Computed values

rhombohedral Ga2SnBr6 (#146) by r2SCAN+rVV10 -> hole mass (in the ab plane) 2.4 m_e, hole mass (along c) 0.50 m_e
hexagonal CeHS (#194) by DFT-r2SCAN -> volume 17 Å³/atom
tetragonal La3As2O7Br (#136) by DFT-r2SCAN -> electrons per atom (filled shells, La 5d) 1.1, band centre from the valence band top (filled shells, La 5d) -3.33 eV, electrons per atom (filled shells, La 4f) 0.2, band centre from the valence band top (filled shells, La 4f) -2.46 eV, electrons per atom (filled shells, As 4s) 1.3, band centre from the valence band top (filled shells, As 4s) -7.12 eV
tetragonal BaCu4SbP2 (#123) by DFT-r2SCAN -> field gradient Vzz (Ba) -4.00 ×10²¹ V/m², field gradient's asymmetry (Ba) 0.00, quadrupole coupling size (Ba) 22.8 MHz, highest NQR line (Ba) 11.4 MHz, field gradient Vzz (Cu) -4.22 ×10²¹ V/m², field gradient's asymmetry (Cu) 0.02
monoclinic CrVSe3 (#11) by DFT-r2SCAN -> electron density of states mass 3.4 m_e, effective density of conduction states at 300 K 1.6e+20 per cm³, distance to the next conduction band of its spin 0.05 eV, hole mass 1.6 m_e, hole density of states mass 1.3 m_e, effective density of valence states at 300 K 3.7e+19 per cm³
AuCd-type MoPt by DFT-r2SCAN -> shear modulus 150 GPa, Young's modulus 385 GPa, Poisson ratio 0.28, density 16 g/cm³, hydrostatic bulk modulus 296 GPa, universal anisotropy index 0.21; vs experiment: MoPt (phase not stated): density 15.7 g/cm³ (approximate)
hexagonal KYO2 (#194) by DFT-r2SCAN -> distance to the next valence band 0.00 eV
K2HgBr2Cl2 (Pbam) by r2SCAN+rVV10 -> electrons per atom (filled shells, K 3p) 6.0, band centre from the valence band top (filled shells, K 3p) -11.76 eV, electrons per atom (filled shells, Hg 5d) 10, band centre from the valence band top (filled shells, Hg 5d) -5.22 eV, electrons per atom (filled shells, Br 4p) 5.7, band centre from the valence band top (filled shells, Br 4p) -1.02 eV
Ba3Rh3Sn (Cmcm) by DFT-r2SCAN -> mean interband ε2 from 800 to 2500 nm 26
monoclinic AuRhSe4 (#12) by DFT-r2SCAN -> states at Fermi level with spin-orbit coupling 0.11 per eV per atom
monoclinic AgCuZnF6 (#15) by r2SCAN+U -> largest spin moment within a sphere 0.81 μB, best other order less best altermagnet -8.6 meV per magnetic atom
orthorhombic K3Fe2O4 (#43) by r2SCAN+U -> mean Bader charge (K) 0.81 e, mean Bader charge (Fe) 1.52 e, mean Bader charge (O) -1.37 e
cubic TbH2 by DFT-r2SCAN -> wavelength (dip in reflectance) 700 nm, reflectance (dip in reflectance) 1 %
Y6PtCu5 (Cmmm) by DFT-r2SCAN -> reflectance (450 nm) 31 %, reflectance (550 nm) 40 %, reflectance (633 nm) 49 %, reflectance (650 nm) 54 %
orthorhombic Y3RhZn2 (#65) by DFT-r2SCAN -> interband ε2 (0.5 eV) 89, interband ε2 (0.75 eV) 47, interband ε2 (1 eV) 29, interband ε2 (1.25 eV) 21, interband ε2 (1.5 eV) 15, interband ε2 (2 eV) 11
hexagonal YRh6P4 (#187) by DFT-r2SCAN -> volume 14 Å³/atom